Relaxed structures from a DFT study of Au on B's site at the B core of the 30° Shockley partial in BAs (F-43m)

They can include metastable forms and reference structures, such as a clean host or a free molecule. Learned potentials proposed many of the starting structures, and made any amorphous part.

The host alone in the dipole's cell (288 As and 288 B atoms), relaxed in r2SCAN:
576
Lattice="18.0959 -16.6167 0.8433 17.1672 16.6167 -0.6945 0 0 13.5337" pbc="T T T"
As 10.554 7.951 -0.267
B 12.529 8.636 -0.168
B 24.258 8.637 -0.211
B 14.578 3.106 -0.057
As 14.527 5.178 -0.113
As 20.398 5.177 -0.093
B 16.483 5.866 -0.091
B 22.336 5.875 -0.137
As 16.465 7.937 -0.104
As 22.318 7.936 -0.147
B 18.42 8.624 -0.1
As 12.546 10.72 -0.147
As 18.425 10.695 -0.076
B 14.524 11.399 -0.085
B 20.377 11.382 -0.096
As 18.509 2.413 -0.02
B 20.444 3.109 -0.046
As 14.572 13.474 -0.017
As 20.402 13.453 -0.041
B 16.547 14.168 0.008
As 16.663 -0.352 0.088
B 12.799 0.333 0.077
B 18.593 0.342 0.067
B 22.655 -2.407 0.223
As 10.906 -0.386 0.152
B 10.94 -2.471 0.256
As 24.71 -5.853 0.379
B 9.051 -5.302 0.401
As 9.053 -3.282 0.397
As 26.688 -3.017 0.421
As 7.09 -5.937 0.499
B 26.683 -5.13 0.471
B 5.176 -2.474 0.608
As 5.226 -0.372 0.742
B 28.709 -2.374 0.774
B 3.343 0.352 0.828
As 34.774 -0.355 0.971
B 32.858 0.353 1.018
As 3.546 2.435 1.007
B 5.551 3.112 1.083
As 28.855 -0.295 1.155
As 5.595 5.191 1.157
B 29.114 3.185 1.295
As 29.139 5.234 1.323
B 7.58 5.856 1.32
B 25.251 5.912 1.443
B 9.567 8.662 1.39
As 9.648 2.365 1.499
As 27.181 2.522 1.487
As 11.564 5.171 1.495
As 23.321 5.193 1.541
As 13.517 7.945 1.54
As 25.239 7.959 1.451
As 21.434 2.421 1.646
B 11.608 3.092 1.564
B 23.359 3.127 1.583
As 17.47 5.174 1.61
B 13.53 5.867 1.558
B 19.417 5.864 1.599
As 19.396 7.932 1.588
B 15.483 8.63 1.583
B 21.343 8.62 1.557
As 15.494 10.706 1.608
As 21.341 10.682 1.576
B 17.458 11.393 1.626
As 8.094 -0.564 1.747
B 21.532 0.349 1.728
As 15.575 2.412 1.661
B 17.52 3.104 1.659
As 17.498 13.467 1.688
B 19.457 14.162 1.678
B 17.75 -13.473 1.845
As 13.748 -0.361 1.803
As 19.6 -0.349 1.761
As 25.398 -0.294 1.753
B 9.904 0.313 1.809
B 15.678 0.342 1.77
As 15.792 -14.172 1.854
As 17.797 -11.401 1.906
B 19.76 -10.712 1.924
As 19.779 -8.637 1.949
B 15.865 -7.944 1.946
As 15.85 -5.877 1.934
B 17.797 -5.184 1.922
As 11.914 -3.143 1.95
As 17.752 -3.114 1.873
B 13.838 -2.432 1.886
B 19.696 -2.42 1.87
B 13.914 -10.698 1.958
As 13.919 -8.636 1.976
B 21.743 -7.949 1.992
As 21.737 -5.87 1.974
B 11.945 -5.211 1.991
B 23.7 -5.172 2.036
As 23.667 -3.092 1.965
B 25.62 -2.357 2.021
As 25.695 -8.66 2.139
B 10.023 -7.98 2.078
As 10.015 -5.931 2.085
B 8.069 -2.57 2.079
As 27.678 -5.854 2.208
B 6.118 -5.255 2.214
B 27.167 0.57 2.174
As 6.129 -3.202 2.251
B 29.665 -5.192 2.376
B 6.347 0.317 2.411
As 29.706 -3.112 2.45
B 31.711 -2.44 2.526
As 2.384 -0.361 2.502
B 0.466 0.35 2.55
As 31.905 -0.354 2.695
B 30.028 0.35 2.776
As 6.555 2.386 2.768
As 30.081 2.453 2.927
B 28.168 5.922 3.036
B 8.577 3.029 3.094
B 26.208 3.286 3.139
As 8.578 5.139 3.057
As 26.207 5.29 3.132
As 10.554 7.953 3.118
B 10.554 5.854 3.151
B 22.343 5.873 3.245
As 22.321 7.935 3.236
B 12.528 8.638 3.217
B 24.266 8.626 3.172
As 12.543 10.724 3.24
As 12.62 2.402 3.305
As 24.326 2.458 3.278
B 14.573 3.103 3.329
B 20.451 3.107 3.336
As 14.525 5.176 3.27
As 20.403 5.176 3.29
B 16.482 5.865 3.292
As 16.464 7.937 3.279
B 18.421 8.625 3.283
As 18.428 10.697 3.306
B 14.52 11.4 3.303
B 20.383 11.385 3.286
As 20.417 13.458 3.339
B 18.614 0.343 3.446
B 24.361 0.368 3.391
As 18.515 2.413 3.362
As 14.565 13.476 3.374
B 16.539 14.168 3.397
As 18.702 -14.176 3.525
B 20.678 -13.477 3.55
As 16.681 -0.351 3.467
As 22.476 -0.337 3.459
B 12.741 0.333 3.481
B 14.849 -13.464 3.574
As 14.88 -11.396 3.629
As 20.732 -11.404 3.617
B 16.83 -10.706 3.609
As 16.842 -8.635 3.633
B 18.796 -7.946 3.637
As 18.784 -5.874 3.624
B 14.869 -5.189 3.626
B 20.738 -5.185 3.645
As 14.827 -3.121 3.58
As 20.694 -3.113 3.588
B 10.926 -2.459 3.643
B 16.762 -2.423 3.553
B 22.641 -2.407 3.61
As 10.809 -0.393 3.556
B 22.709 -10.723 3.679
As 11.004 -8.651 3.745
As 22.732 -8.639 3.7
B 12.944 -7.95 3.68
As 12.931 -5.889 3.671
B 24.707 -7.951 3.796
As 24.713 -5.854 3.762
B 9.027 -5.239 3.791
As 9.014 -3.172 3.789
As 26.702 -3.031 3.798
As 7.088 -5.934 3.883
B 26.689 -5.137 3.852
B 5.205 -2.478 3.989
B 27.229 0.565 3.998
B 28.736 -2.391 4.136
As 5.341 -0.391 4.1
B 3.414 0.342 4.182
As 34.75 -0.355 4.381
As 28.987 -0.318 4.416
B 32.828 0.352 4.431
As 3.559 2.429 4.382
B 5.558 3.106 4.455
As 5.599 5.188 4.535
B 29.134 3.193 4.646
As 27.213 2.514 4.717
As 29.145 5.238 4.696
B 7.583 5.855 4.701
B 9.566 8.663 4.775
As 9.622 2.356 4.889
B 11.595 3.083 4.95
As 11.559 5.165 4.88
As 23.319 5.195 4.933
B 13.527 5.863 4.942
B 25.25 5.915 4.856
As 13.516 7.942 4.923
As 25.239 7.962 4.854
B 21.341 8.618 4.94
As 25.525 -0.28 5.012
As 15.579 2.413 5.042
As 21.43 2.421 5.038
B 17.522 3.105 5.041
B 23.354 3.129 4.974
As 17.471 5.175 4.992
B 19.417 5.864 4.981
As 19.395 7.931 4.97
B 15.483 8.627 4.966
As 15.496 10.703 4.99
As 21.338 10.679 4.961
B 17.46 11.391 5.008
B 15.688 0.342 5.14
B 21.513 0.349 5.137
As 17.504 13.465 5.067
B 19.463 14.161 5.056
As 15.785 -14.173 5.246
B 17.746 -13.473 5.234
As 13.765 -0.36 5.167
As 19.589 -0.349 5.164
B 9.797 0.301 5.247
As 17.795 -11.401 5.292
B 13.917 -10.694 5.338
B 19.758 -10.71 5.309
As 19.779 -8.634 5.333
B 15.866 -7.943 5.329
As 15.85 -5.876 5.319
B 17.796 -5.184 5.307
As 11.918 -3.144 5.326
As 17.75 -3.114 5.259
As 23.68 -3.081 5.343
B 13.842 -2.432 5.264
B 19.693 -2.421 5.257
As 13.921 -8.634 5.36
B 21.745 -7.946 5.376
As 10.017 -5.934 5.449
As 21.741 -5.866 5.357
B 11.947 -5.211 5.368
B 23.707 -5.165 5.417
B 25.645 -2.344 5.385
As 25.695 -8.661 5.522
B 10.023 -7.982 5.451
B 8.043 -2.563 5.547
As 27.675 -5.852 5.594
B 6.113 -5.261 5.602
As 6.115 -3.211 5.65
B 29.658 -5.186 5.766
As 29.694 -3.101 5.846
B 31.691 -2.433 5.918
As 8.034 -0.559 5.911
As 2.415 -0.361 5.863
B 6.233 0.335 5.852
B 0.498 0.35 5.915
As 31.807 -0.341 6.11
B 29.857 0.384 6.198
As 6.529 2.397 6.162
As 30.032 2.466 6.318
As 8.573 5.141 6.443
B 28.174 5.91 6.418
B 8.567 3.034 6.481
B 26.269 3.117 6.511
As 26.242 5.2 6.509
B 10.552 5.853 6.535
As 10.554 7.951 6.5
B 22.336 5.875 6.629
As 22.318 7.936 6.62
B 12.529 8.636 6.599
B 24.258 8.637 6.556
As 12.546 10.72 6.62
B 24.512 0.381 6.739
As 12.629 2.403 6.685
As 18.509 2.413 6.747
As 24.348 2.44 6.654
B 14.578 3.106 6.71
B 20.444 3.109 6.721
As 14.527 5.178 6.653
As 20.398 5.177 6.674
B 16.483 5.866 6.675
As 16.465 7.937 6.663
B 18.42 8.624 6.667
As 18.425 10.695 6.69
B 14.524 11.399 6.682
B 20.377 11.382 6.671
As 14.572 13.474 6.75
As 20.402 13.453 6.726
As 22.558 -0.337 6.82
B 12.799 0.333 6.844
B 18.593 0.342 6.834
B 16.547 14.168 6.774
As 18.712 -14.176 6.904
B 20.686 -13.479 6.928
B 16.757 -2.423 6.937
As 10.906 -0.386 6.919
As 16.663 -0.352 6.855
B 14.826 -13.47 6.962
As 14.872 -11.399 7.013
As 20.736 -11.405 6.997
B 16.826 -10.708 6.994
As 16.841 -8.636 7.016
B 18.796 -7.946 7.021
As 18.786 -5.873 7.007
B 14.864 -5.19 7.01
B 20.742 -5.182 7.028
As 14.822 -3.121 6.964
As 20.701 -3.108 6.969
B 10.94 -2.471 7.023
B 22.655 -2.407 6.99
B 22.712 -10.726 7.06
As 10.998 -8.651 7.128
As 22.733 -8.64 7.083
B 12.941 -7.953 7.064
As 12.925 -5.89 7.055
As 24.71 -5.853 7.146
B 24.707 -7.951 7.179
B 9.051 -5.302 7.168
B 26.683 -5.13 7.238
As 9.053 -3.282 7.164
As 26.688 -3.017 7.188
As 7.09 -5.937 7.265
B 5.176 -2.474 7.375
B 28.709 -2.374 7.541
As 5.226 -0.372 7.509
B 3.343 0.352 7.595
As 34.775 -0.355 7.738
B 32.858 0.353 7.785
As 3.546 2.435 7.774
B 5.551 3.112 7.849
As 28.855 -0.295 7.922
As 5.595 5.191 7.924
B 29.114 3.185 8.062
As 29.139 5.234 8.09
B 7.58 5.856 8.087
B 25.251 5.912 8.21
As 25.239 7.959 8.218
B 9.567 8.662 8.157
As 9.648 2.365 8.266
As 27.181 2.522 8.254
B 11.608 3.092 8.331
B 23.359 3.127 8.35
As 11.564 5.171 8.262
As 23.321 5.193 8.308
B 13.53 5.867 8.325
As 13.517 7.945 8.307
B 15.483 8.63 8.35
B 21.343 8.62 8.324
As 21.341 10.682 8.343
As 15.575 2.412 8.428
As 21.434 2.421 8.412
B 17.52 3.104 8.426
As 17.47 5.174 8.377
B 19.417 5.864 8.366
As 19.396 7.932 8.354
As 15.494 10.705 8.375
B 17.458 11.393 8.393
B 19.457 14.162 8.445
As 8.094 -0.564 8.514
As 19.6 -0.349 8.528
As 25.398 -0.294 8.519
B 15.678 0.342 8.537
B 21.532 0.349 8.495
As 17.498 13.467 8.454
As 15.792 -14.172 8.621
B 17.75 -13.473 8.612
As 17.752 -3.114 8.64
B 19.696 -2.42 8.637
As 13.748 -0.361 8.57
B 9.904 0.313 8.576
As 17.797 -11.401 8.673
B 13.914 -10.698 8.725
B 19.76 -10.712 8.691
As 13.919 -8.636 8.743
As 19.779 -8.637 8.716
B 15.865 -7.944 8.712
As 15.85 -5.877 8.701
As 21.737 -5.87 8.741
B 17.797 -5.184 8.689
As 11.914 -3.143 8.717
As 23.667 -3.092 8.732
B 13.838 -2.432 8.653
B 10.023 -7.98 8.845
B 21.743 -7.949 8.759
B 11.945 -5.211 8.758
B 23.7 -5.172 8.802
B 8.069 -2.57 8.846
B 25.62 -2.357 8.788
As 25.695 -8.66 8.906
As 10.015 -5.931 8.852
B 27.167 0.57 8.94
As 27.678 -5.854 8.975
B 6.118 -5.255 8.981
As 6.129 -3.202 9.018
B 29.665 -5.192 9.143
As 29.706 -3.112 9.217
B 6.347 0.317 9.178
B 31.711 -2.44 9.293
As 2.384 -0.361 9.269
B 0.466 0.35 9.317
As 31.905 -0.354 9.462
B 30.028 0.35 9.542
As 6.555 2.386 9.535
As 30.081 2.453 9.694
As 8.578 5.139 9.824
B 28.168 5.922 9.803
B 8.577 3.029 9.86
B 26.208 3.286 9.906
As 26.207 5.29 9.899
B 10.554 5.854 9.918
As 10.554 7.953 9.885
B 24.266 8.626 9.939
As 24.326 2.458 10.045
As 14.525 5.176 10.037
B 22.343 5.873 10.012
As 16.464 7.937 10.046
As 22.321 7.935 10.003
B 12.528 8.638 9.984
As 12.543 10.724 10.007
As 12.62 2.402 10.072
As 18.515 2.413 10.129
B 14.573 3.103 10.096
B 20.451 3.107 10.103
As 20.403 5.176 10.057
B 16.482 5.865 10.059
B 18.421 8.625 10.05
As 18.428 10.697 10.073
B 14.52 11.4 10.07
B 20.383 11.385 10.053
As 14.565 13.476 10.141
As 20.417 13.458 10.106
As 16.681 -0.351 10.234
As 22.476 -0.337 10.226
B 12.741 0.333 10.248
B 18.614 0.343 10.212
B 24.361 0.368 10.158
B 16.539 14.168 10.164
As 18.702 -14.176 10.292
B 14.849 -13.464 10.341
B 20.678 -13.477 10.317
As 14.827 -3.121 10.346
B 16.762 -2.422 10.319
As 10.809 -0.393 10.323
As 14.88 -11.396 10.396
As 20.733 -11.404 10.384
B 16.83 -10.706 10.376
B 22.709 -10.723 10.446
As 16.842 -8.635 10.4
B 12.944 -7.95 10.447
B 18.796 -7.946 10.404
As 12.931 -5.889 10.438
As 18.784 -5.874 10.391
B 14.869 -5.189 10.393
B 20.738 -5.185 10.412
As 20.694 -3.113 10.355
B 10.926 -2.459 10.41
B 22.641 -2.407 10.377
As 11.004 -8.651 10.512
As 22.732 -8.639 10.467
As 24.713 -5.854 10.529
B 24.707 -7.951 10.563
As 7.088 -5.934 10.65
B 9.027 -5.239 10.558
B 26.689 -5.137 10.619
As 9.014 -3.172 10.556
As 26.702 -3.031 10.565
B 5.205 -2.478 10.756
B 27.229 0.565 10.765
B 28.736 -2.391 10.903
As 5.341 -0.391 10.867
B 3.414 0.342 10.949
As 34.75 -0.355 11.148
As 3.559 2.429 11.149
As 28.987 -0.318 11.183
B 32.828 0.352 11.198
B 5.558 3.106 11.222
As 5.599 5.188 11.302
B 29.134 3.193 11.413
As 27.213 2.514 11.484
As 29.145 5.238 11.463
B 7.583 5.855 11.468
B 9.566 8.663 11.542
As 11.559 5.165 11.647
B 25.25 5.915 11.623
As 25.239 7.962 11.621
As 9.622 2.356 11.656
B 11.595 3.083 11.716
B 23.354 3.129 11.741
As 23.319 5.195 11.7
B 13.527 5.863 11.709
B 19.417 5.864 11.748
As 13.516 7.942 11.69
As 19.395 7.931 11.737
B 15.483 8.627 11.733
B 21.341 8.618 11.707
As 21.338 10.679 11.728
As 25.525 -0.28 11.779
As 15.579 2.413 11.809
As 21.43 2.421 11.805
B 17.522 3.105 11.808
As 17.471 5.175 11.759
As 15.496 10.703 11.757
B 17.46 11.391 11.775
As 17.503 13.465 11.834
B 19.463 14.161 11.823
As 13.765 -0.36 11.934
As 19.589 -0.349 11.931
B 15.688 0.342 11.907
B 21.513 0.349 11.904
As 15.785 -14.173 12.013
B 17.746 -13.473 12.001
As 17.75 -3.114 12.025
B 13.842 -2.432 12.031
B 19.693 -2.421 12.024
B 9.797 0.301 12.014
As 17.795 -11.401 12.059
B 13.917 -10.694 12.105
B 19.758 -10.71 12.076
As 13.921 -8.634 12.126
As 19.779 -8.634 12.1
B 15.866 -7.943 12.096
B 21.745 -7.946 12.143
As 15.85 -5.876 12.086
As 21.741 -5.866 12.124
B 11.947 -5.211 12.135
B 17.796 -5.184 12.074
As 11.918 -3.144 12.093
As 23.68 -3.08 12.11
B 10.023 -7.982 12.218
As 10.017 -5.934 12.216
B 23.707 -5.165 12.183
B 25.645 -2.344 12.152
As 25.695 -8.661 12.289
B 8.043 -2.563 12.314
As 27.675 -5.852 12.361
B 6.113 -5.261 12.369
As 6.115 -3.211 12.417
B 29.658 -5.186 12.533
As 29.694 -3.101 12.613
As 2.415 -0.361 12.63
B 6.233 0.335 12.619
B 31.691 -2.433 12.685
As 8.034 -0.559 12.678
B 0.498 0.35 12.682
As 31.807 -0.341 12.877
As 6.529 2.397 12.929
B 29.857 0.384 12.965
As 30.032 2.466 13.084
B 8.567 3.034 13.248
As 8.573 5.141 13.21
B 28.174 5.91 13.184
B 26.269 3.117 13.278
As 26.242 5.2 13.275
B 10.552 5.853 13.302
As 24.348 2.44 13.42
B 24.512 0.381 13.506
As 12.629 2.403 13.452
As 22.558 -0.337 13.586
As 18.712 -14.176 13.671
B 14.825 -13.47 13.729
B 20.686 -13.479 13.694
As 14.822 -3.121 13.731
As 20.701 -3.108 13.736
B 16.757 -2.423 13.704
As 14.872 -11.399 13.78
As 20.736 -11.405 13.764
B 16.826 -10.708 13.761
B 22.712 -10.726 13.827
As 16.841 -8.636 13.783
As 22.733 -8.64 13.849
B 12.941 -7.953 13.831
B 18.796 -7.946 13.787
As 12.925 -5.89 13.822
As 18.786 -5.873 13.774
B 14.864 -5.19 13.777
B 20.742 -5.182 13.795
As 10.998 -8.651 13.895
B 24.707 -7.951 13.946
